First-principles data

- rearranged form of bare β-Ga2O3(010), then modified (O replaced by 2 Cl: 0.7 per nm²), recoil ejection of Cl from the surface, PKA: outermost Cl with 2 Cl–Ga bonds to the surface, E$_{PKA}$ = 5.854 eV, direction: outward normal, cell: 1.37 nm², temperature: 0 K, one trajectory: r2SCAN molecular dynamics local moment μ_Cl (within atomic spheres, t = 98.21 fs) 0.32 Bohr magnetons